Simulation summary

According to hybrid DFT (HSE06), NbCoSi [F4̄3m] has a lowest optical phonon at the zone centre (negative if imaginary) of 290.9 cm⁻¹. According to DFT-PBEsol, Zn₆S₃SeTe₂ [P3m1] has a lowest optical phonon at the zone centre (negative if imaginary) of 30.36 cm⁻¹, a mean lattice thermal conductivity at 300 K of 7.427 W/(m K), a lattice thermal conductivity across the c axis at 300 K of 8.442 W/(m K) and a mean lattice thermal conductivity at 300 K with a single isotope of each element of 7.655 W/(m K). At the DFT-PBEsol level, PtAu₂ [C2/m] (uniaxially strained by +2.4% along [100], zero transverse strain) shows a lowest optical phonon at the zone centre (negative if imaginary) of 72.50 cm⁻¹. At the DFT-PBEsol level, Y4Hf3ZrAs4 [C2/m] shows a lowest optical phonon at the zone centre (negative if imaginary) of 20.14 cm⁻¹. According to PET-OMAD-S (machine-learned potential), BaCu₂AlS₄ [I4̄2m] has a lowest optical phonon at the zone centre (negative if imaginary) of 55.60 cm⁻¹. At the hybrid DFT (HSE06) level, KNa₂Au₃P₂ [R3̄m] shows a lowest optical phonon at the zone centre (negative if imaginary) of 31.71 cm⁻¹. According to PET-MAD-S 1.6 (machine-learned potential), Ba₂Cu₂STeSe [Cm] (+2% biaxial strain parallel to (001), zero out-of-plane strain) has a lowest optical phonon at the zone centre (negative if imaginary) of 42.96 cm⁻¹. According to DFT-PBEsol, Sn7S5SeTe [R3m] has a lowest optical phonon at the zone centre (negative if imaginary) of 10.06 cm⁻¹. According to hybrid DFT (HSE06), Mo2Rh [Fd-3m] has a lowest optical phonon at the zone centre (negative if imaginary) of 67.51 cm⁻¹. According to PET-MAD-S 1.6 (machine-learned potential), W2Al3 [P4/m] has a lowest optical phonon at the zone centre (negative if imaginary) of 90.35 cm⁻¹. According to r2SCAN+D3(BJ), HfZr₂O₆ [Cm] has a lowest optical phonon at the zone centre (negative if imaginary) of 100.7 cm⁻¹, a mean electronic relative permittivity of 4.229 and a long-wavelength refractive index (mean over directions) of 2.056. According to r2SCAN+D3(BJ), YBiO₂I₂ [P4mm] (+3% (001) biaxial strain) has a lowest optical phonon at the zone centre (negative if imaginary) of 23.12 cm⁻¹.